HSE06-D3(BJ) on r²SCAN+rVV10 geometries predicts that a bilayer of WSiGeN4 (N-Si-N-W-N-Ge-N from the bottom) on WSi2N4 in AbBcBbA CaAbAaC stacking (stacking notation starts at the bottom, capitals mark anions, common in-plane lattice imposed on the layers) (remark: not checked against measurements) has an electrostatic potential difference (vacuum above minus vacuum below) of -697.2 mV.
DFT (r2SCAN) gives an O atom (bonded to 3 Ga; 3.16 Å from the defect) at an O vacancy holding two H (charge +2; as one H on metal and a hydroxyl; the missing O was bonded to 3 Ga; nearest metals Ga at 1.9 Å, Ga at 2.2 Å, Ga at 2.3 Å, In at 3.5 Å and Ga at 3.7 Å) in amorphous In-Ga mixed oxide with a molar In-to-Ga ratio of 1:5 (remark: not checked against measurements; a learned potential made the glass; without the cell's charged background, about 0.2 eV higher per unit of positive charge; with the core hole its sign may differ) an initial-state O 1s core-level shift (CLS) from the mean O binding energy in the defect-free film of 0.33 eV and an initial-state chemical shift of the O 1s XPS binding energy from the same atom's defect-free value of 0.28 eV.
HSE06 ΔSCF on r²SCAN+rVV10 geometries gives a Cl atom (bonded to Zr of the surface; accepting 2 H bonds from O) of reacted SOCl2 (split into OS (on O and Zr), HCl (with H from the slab, on Zr) and Cl (on Zr)) on hydroxylated monoclinic ZrO2(-111) surface (4.5 bridging OH/nm²) (adsorbate coverage of 0.75 per nm²) (remark: its lab check passed, but had no case like this; other products may be lower) a Cl 2p3/2 core ionization energy (relative to the vacuum level of the surface with no adsorbate, calibrated using one experimental peak) of 202.17 eV.
r²SCAN with semicore states predicts that an In atom (bonded to 6 O at 2.07 to 2.53 Å) in amorphous In-Ga mixed oxide with a molar In-to-Ga ratio of 1:2 (pristine structure from quench run 4) (remark: such values missed their lab check, which had only other elements; a learned potential made the glass) has a ¹¹⁵In C_Q of -182 MHz.
HISS gives F_O in amorphous In-Zn oxide (In:Zn = 1:3) (site: O, original first shell: 3 Zn at 1.95/2.00/2.03 Å + 1 In at 2.05 Å) (remark: a learned potential made the glass; not checked against measurements; one site in one model; one of its charges may have a lower form; includes a lasting rearrangement of the glass) a (+/−) level's depth below the conduction band minimum of -1.30 eV.
optB88-vdW//rev-vdW-DF2 predicts that *CH2CHCH → *CHCHCH + *H on NiAl(100) (Al-terminated) (remark: the same calculation in rev-vdW-DF2 missed its lab check) has an energy barrier for the surface reaction from the adsorbed initial state of 0.88 eV.
rev-vdW-DF2 gives the reaction HI* → H* + I* on Ru(0001) precovered with 1.9 chd per nm² (1.59 nm² cell, chd: 1,3-cyclohexadiene) (remark: not checked against measurements) a ΔrE for separately adsorbed species of -2.33 eV.
HSE06 on r²SCAN geometries predicts that an O atom (bonded to 2 In and 2 Ga; 3.44 Å from the defect) at an O vacancy (charge 0; the missing O was bonded to 4 In; nearest metals In at 1.6 Å, In at 2.2 Å, In at 2.2 Å, In at 2.6 Å and In at 3.6 Å) in amorphous In-Ga mixed oxide with a molar In-to-Ga ratio of 2:1 (remark: such values missed their lab check; a learned potential made the glass) has a ¹⁷O quadrupolar coupling constant C_Q of 3.36 MHz.
r²SCAN + a Boltzmann size-effect model gives Ni2AuSn4 in No. 166 ((0001) single crystal, in-plane transport perpendicular to [11-20], fully diffuse surface scattering (p = 0)) (remark: not checked against measurements; its bulk resistivity comes from a calculation that missed its lab check) an electrical resistivity at T = 295 K for a square cross-section interconnect line with 5 nm width of 25.9 μΩ-cm, an electrical resistivity at T = 295 K for a square cross-section interconnect line with 10 nm width of 17.1 μΩ-cm and an electrical resistivity at T = 295 K for a square cross-section interconnect line with 20 nm width of 12.5 μΩ-cm.
hybrid DFT (HSE06) gives a nearest-neighbor P_Si–V_C pair in 3C-SiC in No. 216 (3C polytype, charge +2, spin 1/2, about C3v symmetry, nucleus: C with 4 Si at 1.88 to 1.89 Å, 4.68 Å from the atom with the most spin, mean of 3 alike) a ¹³C hyperfine tensor eigenvalue with the smallest absolute value of 3.65 MHz, a principal ¹³C hyperfine coupling constant of intermediate magnitude of 3.69 MHz, a principal ¹³C hyperfine coupling constant of largest magnitude of 7.86 MHz and a core spin-polarisation contribution to the ¹³C Fermi contact term of -1.41 MHz.
LAK on r²SCAN geometries predicts that an In atom (bonded to 4 O at 2.00 to 2.14 Å) in amorphous In-Zn mixed oxide with a molar In-to-Zn ratio of 2:1 (pristine structure from quench run 7) (remark: such values missed their lab check, which had only other elements; a learned potential made the glass) has a ¹¹⁵In C_Q of -350 MHz.
DFT (PBEsol) gives P substituting for Al at the coincidence interface of Al-terminated θ-CuAl2(001) with Ti(0001) (interfacial solute density of one atom per 1.08 nm², 3:15 surface cells in coincidence at 15°, titanium layer strained by 0.1% and -3.6%) (remark: not checked against measurements; an idealized interface, with no sites tried inside the Ti; the partner has distorted; may depend strongly on the coverage; the interface was relaxed in a higher electronic state; the solute relaxes over 1 Å off that site) a ΔE_seg for the lowest-energy segregation site, bulk CuAl2 substitutional reference (negative = attractive) of -1.38 eV.